DFT results

r2SCAN+rVV10 run on amorphous Si3N4 with 4.3 NH2 and 4.3 NH per nm², reaction NH2* + CF3C2H4SH → C3H4F3S* + NH3, 1.16 nm² cell (remark: its edge-sharing tetrahedra may be unusually reactive; one patch of a glass that a learned potential made; the slab has a lower form) finished: interatomic distance across the newly formed Si–S bond in the relaxed product = 2.17 angstrom
r2SCAN+rVV10 run on amorphous SiO2 with 4.1 OH/nm², reaction OH* + CF3C2H4SH → C3H4F3S* + H2O, A = 1.45 nm² per cell (remark: one patch of a glass that a learned potential made; the slab has a lower form) finished: interatomic distance across the newly formed Si–S bond in the relaxed product = 2.13 angstrom